{"compound": "PtRh₂Ti", "space_group": "P4/mmm", "method": "r2SCAN meta-GGA", "ρλ along the worst axis [×10⁻¹⁶ Ω m²]": 10.0}
{"compound": "ThNb3O9", "space_group": "P21/m", "method": "r2SCAN meta-GGA", "mean Bader atomic volume of thorium [Å^3]": 17.2, "mean Bader atomic volume of niobium [Å^3]": 9.7, "mean Bader atomic volume of oxygen [Å^3]": 13.7}
{"compound": "MnS₆Ti₂", "space_group": "P-3m1", "method": "r²SCAN+rVV10", "K_0 [GPa]": 41}
{"compound": "Ga2Al5", "space_group": "C2/c", "method": "r2SCAN meta-GGA", "plasma frequency ω_p [eV]": 9.86, "RMS Fermi velocity [×10⁵ m/s]": 12.9, "interconnect figure of merit ρλ [×10⁻¹⁶ Ω m²]": 6.98, "lowest free-carrier plasma energy [eV]": 9.48, "maximum Drude plasma frequency [eV]": 10.20, "ρ × λ (best axis) [×10⁻¹⁶ Ω m²]": 6.59}
{"compound": "As₈Cu₅Y₄", "space_group": "Amm2", "method": "r2SCAN meta-GGA", "ρλ along the worst axis [×10⁻¹⁶ Ω m²]": 413}
{"compound": "Gd₂O₆Pu", "space_group": "Immm", "method": "r2SCAN meta-GGA", "average volume per atom [Å³/atom]": 12.8}
{"compound": "AgO₁₂Sr₄Ti₃", "space_group": "Im-3m", "method": "r2SCAN meta-GGA", "enthalpy of formation [eV per atom]": -2.86}
{"compound": "AgNiGaF6", "space_group": "P-31c", "method": "r²SCAN+U", "N_V (300 K) [cm^-3]": 1.3e+21, "energy separation to the next valence band of the same spin [eV]": 0.00, "ΔE to VB top of opposite spin [eV]": 0.03}
{"compound": "C₁₃H₁₉BO₃", "space_group": "P-1", "method": "r²SCAN+rVV10", "O 2p electron count per atom (filled states)": 4.6, "occupied O 2p band center relative to the valence band maximum [eV]": -3.89}
{"compound": "HfNi7", "space_group": "Fm-3m", "method": "r2SCAN meta-GGA", "average Bader charge of Hf [e]": 1.49, "average Bader charge of Ni [e]": -0.21}
{"compound": "MgCu5Al7", "space_group": "Imm2", "method": "r2SCAN meta-GGA", "average Bader charge of Mg [e]": 1.63, "average Bader charge of Cu [e]": -1.43, "average Bader charge of Al [e]": 0.79}
{"compound": "CaSr₂Zn₃", "space_group": "P4/mmm", "method": "r2SCAN meta-GGA", "R at λ = 450 nm [%]": 61, "R at λ = 550 nm [%]": 60, "R at λ = 633 nm [%]": 59, "R at λ = 650 nm [%]": 59}